Simulation summary

With PBEsol (partly with r²SCAN force constants) + T-matrix and Boltzmann transport, we obtain for the Ti_Zn defect in indium gallium zinc oxide (ZnInGaO₄) (space group R3m) (ordered model, charge +2, no free-carrier scattering, 1e20 defects/cm³, averaged over directions) (remark: the same calculation in r2SCAN missed its lab check on dopants that give free carriers; the defect's scattering is probably a little low; the real, disordered material conducts heat much less well) a lattice thermal conductivity at 200 K of 33.1 W/(m K), a lattice thermal conductivity at 400 K of 14.6 W/(m K) and a lattice thermal conductivity at 600 K of 9.36 W/(m K).

Calculations on an O atom (bonded to 4 In; 2.83 Å from the defect) at an O vacancy holding two H (charge 0; as two H on metals; the missing O was bonded to 3 In; nearest metals In at 1.9 Å, In at 2.1 Å, In at 2.1 Å, In at 3.7 Å and In at 3.7 Å) in amorphous In-Ga mixed oxide with a molar In-to-Ga ratio of 3:1 with LAK on r²SCAN geometries (remark: such values missed their lab check; a learned potential made the glass) yield a quadrupole coupling C_Q of ¹⁷O of 3.46 MHz.

Calculations on rupture of the silicon–oxygen bond of the low-k organosilicate model compound Si(OSiH₃)₂(CH₃)-OSiH₃ by the HF₂⁻ anion in an aqueous medium (3 further explicit waters, etchant at 1 mol/L, associative path) with r²SCAN-D4/SMD//B3LYP-D4 (remark: this method missed its lab check) yield a Gibbs energy of the reactant complex relative to the separated reactants (25 °C) of 28.5 kJ/mol, a Gibbs energy of the first transition state relative to the separated reactants (Si-F forms, 25 °C) of 58.2 kJ/mol, a Gibbs energy of the intermediate relative to the separated reactants (adduct, 25 °C) of 50.8 kJ/mol, a Gibbs energy of the second transition state relative to the separated reactants (Si-O breaks and H transfer, 25 °C) of 61.3 kJ/mol and a Gibbs energy of the product complex relative to the separated reactants (25 °C) of 30.6 kJ/mol.

With HSE06 ΔSCF on r²SCAN+rVV10 geometries, we obtain for a Zr atom (in C8H26N4Zr; bonded to 4 N, and to 2 O of the surface) of reacted Zr(NMe2)4 (turned into C8H26N4Zr (with H2 from the slab, on O)) on OH-terminated amorphous SiO₂ (4.1 OH nm⁻²) (coverage 0.69 per nm²) (remark: its lab check passed, but had no case like this; one small patch, and a learned potential made the glass; the surface is metastable, as it has a lower form; its calibration, in a metal, may not carry over; other products may be lower; less sure for a transition metal in a compound) a core-level Zr 3d5/2 binding energy (from the vacuum level of the adsorbate-free surface, calibrated to one measured line) of 186.57 eV.